Calculated properties

| Compound | Space group | System | Method | Remark | Result |
|---|---|---|---|---|---|
| AlN | P6₃mc | periodically ordered alloy containing 1 O_N per 8 N lattice sites, wz-Al₈N₇O, charge-neutral, SG Cm, shear loading on (101̄0) along [1̄21̄0], remaining stresses relaxed | DFT (r2SCAN) | the cell distorts with no load, and only one orientation of that was followed | volumetric strain at a shear strain of 1.4% 0.1 %; volumetric strain at a shear strain of 3.5% 0.1 %; volumetric strain at a shear strain of 7% 0.2 %; volumetric strain at a shear strain of 10.5% 0.2 %; volumetric strain at a shear strain of 14% 0.0 %; volumetric strain at a shear strain of 17.5% -0.3 % |
| Ga- and V-codoped o-Hf₀.₅Zr₀.₅O₂ (Pca2₁), Ga at 9.38% and V at 9.38% of the cation sublattice | - | zero stress, single Hf₁₃Zr₁₃Ga₃V₃O₆₄ SQS, homogeneous polarization switching via the tetragonal phase | HSE06 on r2SCAN+rVV10 geometries | not checked against measurements; the tetragonal structure is distorted; the reversed state isn't stable | E_b to reach the tetragonal phase 5.0 meV per formula unit |
| Cu | Fm3̄m | (111) cleavage through a layer of substitutional Bi on Cu sites, bismuth sheet concentration 9.04/nm², equivalent to 1 in every 2 primitive planar cells, neutral supercell, split at an interlayer distance of 2.06 Å | DFT (r2SCAN) | the guests by themselves already part the crystal | rigid decohesion energy at an opening of 0.25 Å 0.063 J m⁻²; rigid decohesion energy at an opening of 0.45 Å 0.173 J m⁻²; rigid decohesion energy at an opening of 0.51 Å 0.209 J m⁻²; rigid decohesion energy at an opening of 0.65 Å 0.295 J m⁻²; rigid decohesion energy at an opening of 0.9 Å 0.440 J m⁻²; rigid decohesion energy at an opening of 1.4 Å 0.657 J m⁻² |
| AlSb | F4̄3m | aluminum recoil atom, 144-atom simulation box at 0 K, one trajectory at recoil energy 11.9 eV, 4 bonded Sb neighbours, knock-on direction tilted approx. 3° from [110] and 38° from the direction towards one of them, Al atom 4.4 Å forward along the recoil axis and 0.2 Å off it | r2SCAN molecular dynamics | - | instantaneous KE of the primary recoil (t = 3.67 fs) 11.44 eV; instantaneous KE of the primary recoil (t = 4.92 fs) 11.08 eV; instantaneous KE of the primary recoil (t = 7.47 fs) 10.03 eV; instantaneous KE of the primary recoil (t = 11.6 fs) 7.96 eV; instantaneous KE of the primary recoil (t = 16.24 fs) 6.77 eV; instantaneous KE of the primary recoil (t = 24.18 fs) 7.49 eV |
| Ru(C₆H₆) + HBr → RuH(C₆H₆)Br (gas phase, oxidative addition) | - | - | PW6B95-D3(BJ)//ωB97X-D3(BJ) (ωB97X-V for some structures) | the same calculation in ωB97M-V missed its lab check on transition metals' reaction enthalpies | ΔH_rxn at 298 K -240.3 kJ/mol |
| Sn migration in bulk fcc Ir | - | - | DFT (r2SCAN) | this method missed its lab check | activation energy for migration of the Sn–vacancy pair on Ir sites 2.67 eV |
| NbN | P6̄m2 | vacancy-assisted Mn migration, substitutional on the N site, paired with V_N | DFT (r2SCAN) | not checked against measurements; an upper bound; a lower path may be missing; activation energies built on it missed their lab check | migration barrier within the (001) plane 3.42 eV; upper bound on the 3D migration barrier 5.08 eV; maximum saddle-point energy of the dopant-moving jumps, with the lowest dopant–vacancy pair as zero 2.25 eV |
| co-substituted layered hexagonal Al₀.₆₇Sc₀.₃₃N (no buckling allowed) with Hf at a cation fraction of 4.17% and C at an anion fraction of 4.17% | - | 0 GPa, Al₃₀Sc₁₆Hf₂C₂N₄₆ quasirandom supercell, single configuration | DFT (LDA) | not checked against measurements | energy above the wurtzite phase 33.9 meV per formula unit |
| β-Si₃N₄ | - | Nb substituting for Si, charge 0, spin 1/2, about Cs symmetry, nucleus: Si with 4 N at 1.69 to 1.77 Å, 2.97 Å from the atom with the most spin | r2SCAN on HSE06 geometries | - | atomic spin population (Voronoi partitioning) 0.011 electrons |
| argutite (GeO₂) | - | Hg substituting for Ge, charge +1, spin 1/2, about D2h symmetry, nucleus: Ge with 6 O at 1.86 to 1.94 Å, 3.49 Å from the atom with the most spin, mean of 4 alike | PBEsol on HSE06 geometries | - | nuclear quadrupole coupling constant C_Q of ⁷³Ge 16.5 MHz; atomic spin population (Voronoi partitioning) 0.000 electrons |
| α-cristobalite SiO2(101) with 4.9 NH2 per nm² | - | etch step (*O)SiF3 + HF(g) + H2O(g) → *OH + H2O(g) + SiF4(g) (HF breaking the last Si-O back bond, with H2O as the proton's relay; once the site has reacted with 2 HF), 1.63 nm² cell | HSE06-D3(BJ)//r2SCAN+rVV10 | not checked against measurements; a proton is already shared or passed in the adsorbed state; the surface is metastable, as it has a lower form | co-adsorption energy of the two reactant molecules (negative if bound) -1.19 eV |
| alpha-Al₂O₃ | R3̄c | C–Ca complex (C_{Al}–Ca_{Al}), charge 0, atom: C with 3 O at 1.25 to 1.33 Å and 1 Ca at 2.99 Å, part of the defect | HSE06 ΔSCF on r2SCAN geometries | such values missed their lab check | ΔE_B(C 1s) relative to C_Al (q = +1) -0.51 eV |
| ScF₃(100) (5-fold-coordinated site) | - | ligand transfer F* + Al(CH3)3 → CH3* + AlF(CH3)2, which hands CH3 to a top Sc atom (originally bonded to 5 F; already with 1 CH3 in place of as many F), surface area of 1.62 nm² per cell | r2SCAN+rVV10 | the saddle may be that of another motion | ZPE correction to the activation energy from the adsorbed state -0.08 eV; ZPE(TS) − ZPE(separated reactants) -0.03 eV |
| an As dangling bond (backed by two Ga and one Al) with added NH2 near the interface of Al2O3 on As-terminated GaAs(001) | - | 1.0 Å into the GaAs from interface 2, the lower As-terminated (001) face of GaAs against Al2O3 | HISS | one site in one model; the site was built around H, so may be tight; a lower structure may be missing; the passivant also bonds to other atoms; includes a wider rearrangement of the stack; not checked against measurements | energy released on binding a free NH₂ radical (positive if bound), charge +1 throughout 0.18 eV |
| niobium-doped cubic SrTiO₃ (space group Pm-3m), 6.25% Ti-site substitution, 1.0×10²¹ cm⁻³ | - | periodic neutral impurities, r2SCAN lattice of the undoped host, spin-orbit coupling neglected | DFT (r2SCAN) | not checked against measurements; forms that distort the whole host were lower | doping-induced valence band edge shift (aligned at the host cores) -0.070 eV; spectral weight retained by the valence band edge 100 %; niobium character of the valence band edge 0.0 %; ΔE_C on doping (host-core aligned) 0.023 eV; unfolded weight at the conduction band edge E_c 98 %; Nb contribution to the conduction band minimum 6.2 % |
| H interstitial at the SiO₂/Si₀.₅Ge₀.₅(001) interface (Si₀.₅Ge₀.₅ strained to Si) | - | 8.6 Å into the Si0.5Ge0.5 from interface 1, bonded to 1 Ge + 1 Si at charge +1, bonded to 1 Si at charge -1, Fermi level at the VBM of Si0.5Ge0.5, against H2 molecules | HISS | one site in one model; not checked against measurements | ΔH_f (q = -1) 2.16 eV |
| non-crystalline In–Ga–Zn oxide with [In]:[Ga]:[Zn] = 2:3:1 | - | O atom (neighbours Ga at 1.89 Å (which has 4 O), In at 2.08 Å (6 O), In at 2.12 Å (6 O); 3.74 Å from the defect) at interstitial H (charge -1; as H on metal; nearest metals Ga at 1.9 Å, Ga at 2.0 Å, In at 2.0 Å, Zn at 2.6 Å and In at 3.3 Å) | HSE06 ΔSCF on r2SCAN geometries | not checked against measurements; a learned potential made the glass; usually not the lowest form at this charge; without the cell's charged background, about 0.2 eV higher per unit of positive charge | ΔBE(O 1s) relative to the O mean in the defect-free film -0.04 eV |
| H_i in a-In-Ga-Zn-O (In:Ga:Zn = 1:3:2) | - | number of atoms: 168, sample index: 3 | r2SCAN + transition-state theory | a learned potential made the glass; the activation energy is too high, to judge by measurements | log₁₀(D / cm² s⁻¹) at 100 °C for E_F = E_CBM, including trapping at q = -1 -22.9 |
| monoclinic ZrO₂ | - | Cd substituting for Zr, net magnetization 1 μB (q = -1), 0 μB (q = -2) | DFT (r2SCAN) | one charge is never the lowest (negative U); the host also self-traps holes; such energies were too low in their lab check | vertical valence-band-to-defect transition energy, initial charge -1 1.37 eV |
| gaseous Hf(NiPr2)(OMe)3 | - | name: (diisopropylamido)trimethoxohafnium | G0W0@ωB97X-D3(BJ)//ωB97X-D3(BJ) | not checked against measurements | ionization energy of occupied level 1, counted from the highest, degenerate levels grouped 7.7 eV; ionization energy of occupied level 2, counted from the highest, degenerate levels grouped 9.9 eV; ionization energy of occupied level 3, counted from the highest, degenerate levels grouped 10.1 eV; ionization energy of occupied level 4, counted from the highest, degenerate levels grouped 10.3 eV; ionization energy of occupied level 5, counted from the highest, degenerate levels grouped 10.8 eV; ionization energy of occupied level 6, counted from the highest, degenerate levels grouped 11.0 eV |
| bare W(110) | - | Cl atom (bonded to 3 W of the surface; one of 2 alike) of reacted SOCl2 (split into S (on W), O (on W) and 2 × Cl (on W)), coverage 0.88 per nm² | r2SCAN+rVV10 | other products may be lower | distance from Cl to the nearest surface W atom 2.49 angstrom; maximum Cl–W bond distance to the substrate 2.57 angstrom; height along the surface normal, measured from the adsorbate-free slab's topmost heavy atom 1.9 angstrom |
| non-crystalline In–Ga–Zn oxide with [In]:[Ga]:[Zn] = 5:1:3 | - | Zn atom (bonded to 4 O and 1 H; to 4 O without the defect; 1.73 Å from the defect) at an O vacancy holding one H (charge -1; as H on metal; the missing O was bonded to 2 In and 2 Zn; nearest metals In at 1.6 Å, In at 2.0 Å, Zn at 2.1 Å, Zn at 3.2 Å and Zn at 3.5 Å) | DFT (r2SCAN) | not checked against measurements; a learned potential made the glass; metals trap two of the electrons, and in HSE06 such forms are almost never as stable as charge +1; without the cell's charged background, about 0.2 eV higher per unit of positive charge; with the core hole its sign may differ | initial-state ΔBE(Zn 1s) vs. the Zn mean in the defect-free film 0.34 eV; Zn 1s binding energy shift in the initial-state approximation, relative to the same atom without the defect 0.00 eV |
| V_O–2H complex near the o-Hf₀.₅Zr₀.₅O₂(100)/a-SiO₂ interface | - | 1.9 Å deep in a-SiO₂, measured from interface 1 | hybrid DFT (HSE06) | one site in one model; the defect moves or rebonds away from this site; a nearby site is lower; a lower state of another sort isn't counted; the passivant doesn't stay bonded at the defect; not checked against measurements | binding energy (positive if bound) relative to 2 separate atoms of interstitial H 2.8 Å into the amorphous SiO2 (Fermi level at the VBM of orthorhombic Hf0.5Zr0.5O2) 0.05 eV |
| non-crystalline In–Ga–Zn oxide with [In]:[Ga]:[Zn] = 3:2:1 | - | O atom (bonded to 2 In and 2 Ga; 2.54 Å from the defect) at an O vacancy (charge 0; the missing O was bonded to 2 In and 1 Ga; nearest metals In at 1.5 Å, In at 1.8 Å, Ga at 2.2 Å, In at 3.6 Å and Ga at 3.7 Å) | HSE06 on r2SCAN geometries | such values missed their lab check; a learned potential made the glass; the structure isn't a minimum in HSE06 | ¹⁷O C_Q 2.81 MHz |